DFT results

rhombohedral YOF [R-3m], vanadium (V, which isn't a vacancy) on Y's site by HSE (remark: a charge may not be stable; the carriers may be the host's own; this method missed its lab check) → lowest stable net charge -3 e
c-In₂O₃, Ni in an interstitial position, charge +2, 2 unpaired electrons, no free-carrier scattering, 1e20 defects/cm³ by r2SCAN + T-matrix and Boltzmann transport (remark: this method missed its lab check on dopants that give free carriers; the defect's scattering is probably a little low; leaves out scattering by the defect's spin or reorientation) → mean defect-induced phonon scattering rate at 0.5 THz 0.032 ns⁻¹, mean defect-induced phonon scattering rate at 1 THz 0.58 ns⁻¹, mean defect-induced phonon scattering rate at 1.5 THz 3.7 ns⁻¹, mean defect-induced phonon scattering rate at 2 THz 17 ns⁻¹, mean defect-induced phonon scattering rate at 3 THz 97 ns⁻¹, mean defect-induced phonon scattering rate at 4 THz 100 ns⁻¹
XeF₂ on the (101) surface of α-cristobalite SiO₂ carrying 4.9 F atoms per nm², coverage 0.61 per nm², intact by r2SCAN+rVV10 → E_def(surface) 0.03 eV, adsorbate deformation energy 0.01 eV, adsorbate-surface interaction energy E_int at the adsorbed geometry -0.42 eV, E_ads,nl (nonlocal dispersion part of the adsorption energy) -0.16 eV, change in zero-point energy upon adsorption 0.01 eV, highest adsorbate harmonic frequency 548 cm⁻¹
zircon-type HfSiO₄, P incorporated on the Si sublattice neighboring a Si-on-Hf antisite defect, charge -1, C1 symmetry, local vibrational mode: the only one, mainly a stretch of O-P by r²SCAN (remark: its lab check passed, but had no case like this; may lie within the host's longitudinal optical band) → harmonic isotopic shift on replacing ¹⁶O with ¹⁸O at a site 1.50 Å from the defect's P -22.4 cm⁻¹
monoclinic HfO₂ [P2₁/c, no. 14], W incorporated on the Hf sublattice neighboring H in an interstitial position, net spin 1 μB at charge -2 and 0 μB at charge -3 by DD-r2SCAN → (2-/3-) triple acceptor level above the valence band 5.76 eV, (2-/3-) triple acceptor level below the conduction band 0.82 eV
a-Al₂O₃ (7.2 OH/nm²), N atom (bonded to 2 C and Hf, and to Al of the surface) of intact adsorbed Hf(NEtMe)4, coverage 0.45 per nm² by r2SCAN ΔSCF on r2SCAN+rVV10 geometries (remark: not checked against measurements; one small patch, and a learned potential made the glass; the surface is metastable, as it has a lower form; at best metastable, as a reacted form is lower) → N 1s core-level shift relative to N bonded to 2 C and one Hf in gas-phase Hf(NEtMe)4 0.53 eV, initial-state contribution to the N 1s core-level shift relative to N bonded to 2 C and Hf in gas-phase Hf(NEtMe)4 1.06 eV, N 1s final-state shift vs. N bonded to 2 C and Hf in TEMAHf vapor -0.53 eV
interstitial oxygen in amorphous gallium zinc oxide (Ga:Zn = 5:1) by HSE (remark: a learned potential made the glass; not checked against measurements; it may sooner change its charge at most sites; a lower hop is often missed) → standard deviation over sites of the lowest single-hop barrier (charge 0, the O-O bond passes to another pair of O) 0.23 eV
SiC [F4̄3m, no. 216], Ge on Si's site at the Si core of the 90° Shockley partial, Burgers vector 1/6⟨112⟩, line along ⟨110⟩, glide plane (111), core structure: glide set, with the double-period reconstruction, one defect per 12.3 Å of line by HSE06 on r2SCAN geometries (remark: the same calculation in r2SCAN missed its lab check in Si) → binding energy to the dislocation (positive = attractive) at a Fermi level 0.64 eV above the VBM 0.30 eV, binding energy to the dislocation (positive = attractive) at a Fermi level 2.23 eV above the VBM 0.28 eV
MgO [Fm-3m], Mn on Mg's site, charge +2, spin 3/2, about Oh symmetry, nucleus: Mg with 6 O at 2.06 to 2.13 Å, 3.0 Å from the atom with the most spin, mean of 12 alike by HSE (remark: the isotropic part lacks core polarization) → isotropic HFCC of magnesium-25 -0.54 MHz, axial component b of the ²⁵Mg hyperfine tensor (A∥ = A_iso + 2b) -0.20 MHz
β-Si3N4(0001) with 6.0 NH2 and 6.0 NH per nm², band of the bend of NH bonded to two Si (mixed with the rock of BH2 bonded to B and N; the 3rd highest in wavenumber of 3 such; one mode per cell) at the reacting site after the step N-H* + B2H6 → N-B2H5* + H2, 1.5 nm² cell by r2SCAN+rVV10 (remark: the product may have lower forms) → share of the assigned vibration in the band 43 %
rutile TiO2 [P42/mnm], Ni on Ti's site, net spin 1 μB at charge -1 and 2 μB at charge -2 by HISS (remark: depends on the cell's size; such values missed their lab check) → vertical emission energy for radiative electron capture at charge state -1 1.71 eV
aqueous-phase deprotonation step [Pt(C₃H₂O₄)(H₂O)₂] → [Pt(C₃H₂O₄)(OH)(H₂O)]⁻ + H⁺, ligand, in any protonation state: malonate by ωB97M-V/SMD//B3LYP-D4 with no outer waters and a literature proton hydration energy (remark: this method missed its lab check; the method's mean absolute error on like measurements is 4.1 log units; a structure keeps a stray imaginary mode) → pK_a at 25 °C 3.2, ΔrG⦵(25 °C) 18.5 kJ mol⁻¹